Calculated properties

Q: What does the study of doping limits (r2SCAN, against HSE06's band edges) give for Mg<sub>2</sub>GaPN<sub>4</sub> (space group Pmn2<sub>1</sub>)?
A: The n-type pinning energy below the CBM is 1.39 eV, the E<sub>F</sub> − E<sub>V</sub> at the p-type doping limit is 1.31 eV and the larger of the n-type and p-type doping limits is 1.39 eV.

Q: What does DFT (r2SCAN) give for alpha-Na<sub>2</sub>PtO<sub>3</sub>?
A: The density is 7.18 g/cm^3, the ΔE vs. competing phases is 6 meV atom⁻¹ and the cohesive energy of the solid is 4.05 eV atom⁻¹.